DFT results

## β-Si3N4(0001) with 6.0 OH and 6.0 NH per nm², reaction N-H* + Hf(OiPr)4 → N-Hf(OiPr)3* + iPrOH (Hf(OiPr)4 = tetraisopropoxohafnium), 1.50 nm² cell
r²SCAN+rVV10 results
remark: not checked against measurements; the slab has a lower form
reaction energy before product desorption, relative to the separated reactants: -1.04 eV
ΔE_rxn (separated reactants → separated products): -0.49 eV
reaction energy including product desorption, relative to the separated reactants, with the surface annealed: -0.63 eV
product desorption energy: 0.56 eV

## Si0.5Ge0.5(100) (2×1) reconstruction with one H on each atom of the dimers, etch step H(g) → H (on its neighbour Ge), with the surface's Ge-Ge parted (the first reaction of H• near the Si-Ge back bond of (*Ge)(*Si)SiH2; once the site has reacted with 1 H2), at a site where one Ge atom starts bonded to Si at 2.39, Ge at 2.43, Ge at 2.44, Ge at 2.45 Å, 1.22 nm² cell
HSE06-D3(BJ)//r²SCAN+rVV10 with a ωB97M-V cluster correction results
remark: not checked against measurements; one random arrangement of the alloy
ΔE_rxn (separated reactants → product): -0.86 eV

## reaction P2* → 2 P* on Ru/Si-terminated CsCl-type RuSi(110)
RPBE//rev-vdW-DF2 results
remark: not checked against measurements
energy change of the surface reaction, each species adsorbed on its own: 0.18 eV

## adsorbate-free ZrN(100), etch step *NH + HBr(g) → Br (on 1 Zr) + *NH-H (HBr splitting its H-Br bond; once the site has reacted with 1 HBr), 1.36 nm² supercell
RPBE//r²SCAN+rVV10 results
remark: not checked against measurements
ΔE_rxn (separated reactants → product): -1.85 eV

## the reaction MoOI3* → MoI3* + O* on Mo(110)
rev-vdW-DF2 results
remark: this method puts whole depositions too far uphill; a bond is so stretched that an adsorbate may be little more than its pieces
energy change of the surface reaction, each species adsorbed on its own: -0.43 eV

## *N(CH3)2 + *O → *CH3NCH2 + *OH on W(110)
optB88-vdW//rev-vdW-DF2 results
remark: not checked against measurements
energy change of the surface reaction, each species adsorbed on its own: 0.47 eV

## chlorinated α-Al2O3(0001), with 5.1 terminal Cl and 5.1 bridging OH per nm², etch step *AlCl + HCl(g) → *AlCl-Cl + H (on 1 Cl) (HCl splitting its H-Cl bond), 1.37 nm² cell
HSE06-D3(BJ)//r²SCAN+rVV10 results
remark: not checked against measurements; other bonds change too; the product isn't quite the equation's
ΔE (separated reactants → product): -0.21 eV

## the reaction RhH(PF3)* → Rh(PF3)* + H* on Al/Rh-terminated RhAl(110)
RPBE//rev-vdW-DF2 results
remark: this method puts whole depositions too far uphill
energy change of the surface reaction, each species adsorbed on its own: 0.20 eV

## reaction Al(Me-amd)I2* → AlI2* + Me-amd* on Al-terminated θ-CuAl2(001), Me-amd: N,N'-dimethylacetamidinate
rev-vdW-DF2 results
remark: this method puts whole depositions too far uphill
energy change of the surface reaction, each species adsorbed on its own: 0.00 eV

## bare Ru(0001), reaction SiH2(NEt2)2 → C8H21N2Si* + H* (by C-H scission; SiH2(NEt2)2 = bis(diethylamino)silane), 1.57 nm² cell
r²SCAN+rVV10 results
remark: not checked against measurements; other bonds change too
reaction energy before product desorption, relative to the separated reactants: -4.32 eV

## a-SiO2 (4.1 OH/nm²), reaction [C4H9O3P]H* + Hf(NEtMe)4 → [C4H9O3P]Hf(NEtMe)3* + HNEtMe (Hf(NEtMe)4 = tetrakis(ethylmethylamido)hafnium) at a full inhibitor layer of butylphosphonic acid (bound by BuPO3H2 + OH* → PC4H10O3* + H2O; 3.4 per nm²), less one molecule per cell,, surface cell area 1.45 nm²
HSE06-D3(BJ)//r²SCAN+rVV10 results
remark: not checked against measurements; a chelated product may be lower; one patch of a glass that a learned potential made; the slab has a lower form
reaction energy before product desorption, relative to the separated reactants: -2.61 eV
ΔE_rxn (separated reactants → separated products): -2.15 eV

## surface reaction Ta(CH3)* + H* → Ta* + CH4* on the Si-terminated TaSi2(10-12) surface
rev-vdW-DF2 results
remark: this method puts whole depositions too far uphill
energy change of the surface reaction, each species adsorbed on its own: 0.64 eV